RPBE//rev-vdW-DF2 predicts that Mo(CH3C(CH2)(CH3)N)((CH3)3CN)(N(CH3)2)2 adsorbed on Mo(321) (remark: the same calculation in rev-vdW-DF2 missed its lab check; some starts fell apart, so it may be short-lived) has a formation energy (against Mo(s), CH4(g), NH3(g) and H2(g)) of 12.22 eV.
transition-state theory on r2SCAN+rVV10 (no better than guessing on published processes) predicts that the initial uptake of (2,4-dimethylpentadienyl)(ethylcyclopentadienyl)ruthenium after the inhibitor butylphosphonic acid (100 Pa; a layer with a one-molecule gap in each cell wherever it stays) on bare Ru(0001) as against amorphous SiO2 with 4.1 × 10¹⁴ OH/cm² (precursor pressure of 10 Pa) (remark: this method missed its lab check on sticking probabilities; first steps on ideal surfaces, not a film's selectivity; one patch of a glass that a learned potential made; the slab has a lower form; this approach missed its lab check on selectivity; uptake on Ru(0001) is rough; uptake on SiO2 is rough) has a log10 of the uptake rate on Ru(0001) over that on SiO2 (150 °C) of -28.3 and a log10 of the uptake rate on Ru(0001) over that on SiO2 (250 °C) of -22.6.